Simulation summary

MoO₂(NH₃)Br(ad) → MoO₂(NH₂)Br(ad) + H(ad) on β-Mo₂N(001) (Mo/N-terminated) by rev-vdW-DF2 → TS N···H distance (bond cleavage) 1.39 Å, magnitude of the imaginary frequency at the transition state in the rigid-slab approximation 1177 cm^-1, net atomic Bader charges summed over the adsorbate in the transition state -1.31 e, ZPE correction to the forward barrier -0.17 eV